Crystal & Space group & System & Method & Remark & Result & measured \\
\hline
monoclinic AuSn3 & No. 5 & V_{Au}⁰ (site 3 of 3), cell size N_atoms = 32 & DFT-PBEsol & - & average outward displacement of the defect's nearest neighbors -0.093 Å; maximum host-atom displacement 0.424 Å & - \\
tetragonal CaRh2GaGe & No. 107 & Cd_{Ga}, 1 out of 5 & PET-OMAD-S (machine-learned potential) & - & substitution energy E_sub 1.57 eV & - \\
NbCrTe5 & P21/m & - & HISS & - & calculated band gap Eg 0.00 eV & - \\
Sc2Se & P63/mmc & Zr substituting for Sc, 1 in 16 & SevenNet-0 (machine-learned potential) & - & substitution energy E_sub -0.01 eV & - \\
trigonal Zr2Ta2AlC3 & No. 156 & Ta_{Zr}⁰ (site 2 of 4), cell size N_atoms = 48 & DFT-PBEsol & - & N(E) within ~0.4 eV of EF 0.321 states/eV per atom & - \\
triclinic MgMn2P2O8F2 & No. 2 & - & hybrid DFT (HSE06) & - & calculated widest gap in the density of states around EF 3.136 eV; calculated HOMO-LUMO energy gap ΔEHL 3.136 eV; largest single-site spin moment (m_max) 3.530 μ_B & - \\
B-tantalum pentoxide(001) & - & 8.0 Å thick layer & DFT (r2SCAN) & - & conduction band minimum below the vacuum level 5.25 eV & Ta2O5 (phase not stated): electron affinity 3.2 eV \\
monoclinic Rb3LiAg2BiSb & No. 6 & - & hybrid DFT (HSE06) & - & calculated band gap Eg 1.19 eV & - \\
NaCl-type cerium antimonide & - & Bi_{Sb}, 1 out of 16 & PET-OMat-S (machine-learned potential) & - & substitution energy E_sub 0.51 eV & - \\
monoclinic potassium niobate & No. 6 & La_{K}, 1 out of 6 & DFT (r2SCAN) & doubtful & substitution energy E_sub -3.27 eV & - \\
trigonal CaMgS2O8 & No. 164 & Cu_{Mg}, 1 out of 6 & DFT (r2SCAN) & - & total magnetic moment per cell 1 μ_B; largest single-site spin moment (m_max) 0.742 μ_B & - \\
orthorhombic Pd7SnP2 & No. 69 & Pt_{Pd} (12-fold site), 1 out of 21 & DFT-PBEsol & - & N(E) within ~0.4 eV of EF 0.430 states/eV per atom & - \\